Task: estimate the DFT-LDA result for a neutral fluorine vacancy in zhangpeishanite (BaFCl) (calculated in a cell of 24 atoms) (remark: doubtful: a missing or small moment may come from starting with too little spin, or none).
Answer: theoretical largest spacing between adjacent energy levels near the Fermi level 4.529 eV and theoretical electronic gap between occupied and empty levels 0.000 eV

Q: What does PBEsol+DMFT give for the (11-20) surface of NiLaO6I (No. 149) (5.2 Å thick layer)?
A: The largest long-lived d-shell local moment in the paramagnetic state is 0.226 Bohr magnetons and the maximum instantaneous local moment of a d shell is 1.275 Bohr magnetons.